Computed values

AlBaF5 (space group No. 15) | r2SCAN meta-GGA | calculated least direct gap: 7.65 eV